Calculated properties

Within HSE06 hybrid DFT, Si substituting for Ga (site 3 of 3) in In2Ga3Al2N7 in Cm (16.7% Si) is found to have a calculated largest Eg near the Fermi energy of 2.064 eV and a calculated E_LUMO − E_HOMO of 0.000 eV.

The (001) face of orthorhombic Cr₃V in Cmcm (4.0 Å film) was studied in PET-OMat-S (machine-learned potential), where its surface formation energy equals 3.03 J/m².

ScNi2In in Fm-3m was studied in r2SCAN meta-GGA, where its lattice parameter a equals 6.221 Å.

Within DFT (PBEsol), niobium substituting for germanium (Nb(Ge)) in tetragonal GaGeMn in P4/nmm (1 in 8) is found to have a density of states within about 0.4 eV of the Fermi energy of 0.536 states/eV per atom, a degree of spin polarisation around EF of -35.63 %, a M_tot per cell of 11.51 μB and a maximum local spin moment of 2.002 μB.

Arsenic substituting for sulfur (As(S)) (site 1 of 2) in monoclinic Cd₅S₃Se₂ in Cm (1 in 9) was studied in r2SCAN meta-GGA, where its energy of substitution equals 2.47 eV.

Within r2SCAN+rVV10, TaGaOBr3Cl in P1 is found to have a hole conductivity effective mass (directional harmonic mean) of 0.742 mₑ.

Within GW (G0W0@r2SCAN), gallium substituting for zinc (Ga(Zn)) in tetragonal Al₂Se₄Zn in P-42m (1 in 8) is found to have a calculated largest Eg near the Fermi energy of 2.171 eV and a calculated E_LUMO − E_HOMO of 0.685 eV. In the lab, undoped Al2Se4Zn (I-4) shows a band gap of 3.68 eV (single crystal, 10 K, direct, from A exciton series limit, E||c, excitonic reflection spectra).

The (010) surface of Sc2InN3 in C2/c (9.6 Å film) was studied in HISS, where its conduction band minimum below the vacuum level equals 3.13 eV.

Manganese substituting for germanium (Mn(Ge)) in kesterite-type Cu₂GeTe₄Zn (1 in 4) was studied in r2SCAN meta-GGA, where its lattice parameter a equals 6.021 Å, its lattice constant c equals 11.99 Å, its average of the 4 shortest interatomic distances from the doping site equals 2.665 Å and its change in average atomic volume equals -0.116 %.

Within PET-OMat-S+D3(BJ) (machine-learned potential), a neutral Sc vacancy (site 2 of 2) in Y3Sc4N7 in R-3m (42-atom cell, from the pure elements) is found to have a defect formation enthalpy ΔHf of 9.55 eV.

Within r2SCAN meta-GGA, a neutral oxygen monovacancy (V(O)) (next to 1 Te) in rhombohedral Ba₂CoLa₂O₁₂Te₂ in R-3 (38-atom cell) is found to have a M_tot per cell of 6 μB and a maximum local spin moment of 2.632 μB.

The (110) face of tetragonal AgAuSc in I4mm (7.4 Å film) was studied in HSE06 hybrid DFT (remark: doubtful: it includes the strain energy of another functional's geometry), where its surface formation energy equals 1.22 J/m².